First-principles data

Formula  Space group  Method  DOS at the Fermi level [per eV per atom]
BaAu3  Pmmm  r2SCAN meta-GGA  0.24